Computed values

We ran BEEF-vdW on Hf$_{2}$RuAl$_{3}$ (10$\bar{1}$0) [P6$_{3}$/mmc] (9.0 Å slab) (remark: doubtful: it includes the strain energy of another functional's geometry) and found that its surface energy per unit area is 1.82 J/m2.
When Ba$_{3}$LaO$_{4}$ (010) [Pmn2$_{1}$] (7.6 Å slab) is calculated with HSE06 (remark: doubtful: it includes the strain energy of another functional's geometry), the surface energy per unit area is 0.19 J/m2.
We ran PET-OMat-S (machine-learned potential) on Cs$_{5}$H$_{4}$Br (110) [C2/m] (13.0 Å slab) and found that its surface energy per unit area is 0.17 J/m2.
When YSc$_{2}$ZrSb$_{2}$ (100) [I4mm] (4.2 Å slab) is calculated with MACE-MPA-0 (machine-learned potential), the surface energy per unit area is 1.01 J/m2.
When the (11-20) surface of Pb2SnSTe2 [P3m1] (8.8 Å film) is calculated with HSE06, the surface energy per unit area is 0.17 J/m2.
When VWSn (101) [I4/mmm] (9.4 Å slab) is calculated with PET-OMat-S (machine-learned potential), the surface energy per unit area is 1.90 J/m2.
We ran SevenNet-l3i5 (machine-learned potential) on the (101) surface of ε-Ti2N [P42/mnm] (7.7 Å film) and found that its surface energy per unit area is 1.75 J/m2.
We ran r2SCAN on Cs$_{2}$SnCl$_{2}$I$_{2}$ (100) [I4/mmm] (11.1 Å slab) and found that its surface energy per unit area is 0.13 J/m2.
When the (100) surface of SrCa2Zn2 [I4/mmm] (4.9 Å film) is calculated with TM (remark: doubtful: it includes the strain energy of another functional's geometry), the surface energy per unit area is 0.55 J/m2.
When BaMg$_{2}$Zn$_{2}$Ge$_{2}$ (11$\bar{2}$0) [R$\bar{3}$m] (8.9 Å slab) is calculated with r2SCAN, the surface energy per unit area is 0.60 J/m2.
When BaHfAs$_{2}$ (11$\bar{2}$0) [R$\bar{3}$m] (6.0 Å slab) is calculated with r²SCAN+SOC (remark: doubtful: it includes the strain energy of another functional's geometry), the surface energy per unit area is 0.93 J/m2.
When YCo$_{4}$Sn$_{2}$Ge$_{4}$ (001) [I$\bar{4}$2m] (12.5 Å slab) is calculated with BEEF-vdW (remark: doubtful: it includes the strain energy of another functional's geometry), the surface energy per unit area is 1.18 J/m2.
We ran PBEsol on the (100) surface of SrCrMn2F8 [Cmmm] (7.0 Å film) (remark: not the ground state) and found that its surface energy per unit area is 0.30 J/m2.
When the (100) surface of Zn2In3 [P4/mbm] (14.4 Å film) is calculated with MACE-MPA-0 (machine-learned potential), the surface energy per unit area is 0.45 J/m2.
We ran TM on MnRhNiAl (110) [F$\bar{4}$3m] (6.2 Å slab) (remark: doubtful: it includes the strain energy of another functional's geometry) and found that its surface energy per unit area is 2.32 J/m2.
When BeZnS$_{2}$ (11$\bar{2}$0) [Cm] (3.6 Å slab) is calculated with WC (remark: doubtful: it includes the strain energy of another functional's geometry), the surface energy per unit area is 0.57 J/m2.
When CaYAuAg (110) [F$\bar{4}$3m] (7.6 Å slab) is calculated with PET-OMat-S (machine-learned potential), the surface energy per unit area is 0.67 J/m2.
When Ti$_{2}$RhSi$_{2}$ (100) [C2/m] (8.6 Å slab) is calculated with HSE06 (remark: doubtful: it includes the strain energy of another functional's geometry), the surface energy per unit area is 2.25 J/m2.
When SrZnSb$_{2}$ (100) [I4/mmm] (8.7 Å slab) is calculated with PBEsol, the surface energy per unit area is 0.56 J/m2.
When scandium aluminate (010) [P2$_{1}$/m] (6.5 Å slab) is calculated with MACE-MPA-0 (machine-learned potential), the surface energy per unit area is 1.40 J/m2.
When the (10-10) surface of Ti2Cu3Si [P63/mmc] (8.4 Å film) is calculated with HSE06 (remark: doubtful: it includes the strain energy of another functional's geometry), the surface energy per unit area is 1.89 J/m2.
We ran r²SCAN+rVV10 on the (001) surface of monoclinic GeO2 [P21/c] (9.6 Å film) (remark: doubtful: it includes the strain energy of another functional's geometry) and found that its surface energy per unit area is 1.79 J/m2.
We ran PBEsol+SOC on ordered CoIn$_{0.2}$Al$_{0.8}$ (110) [P4/mmm] (4.0 Å slab) and found that its surface energy per unit area is 2.18 J/m2.
We ran PBEsol on SnSSe (110) [F$\bar{4}$3m] (9.4 Å slab) and found that its surface energy per unit area is 0.48 J/m2.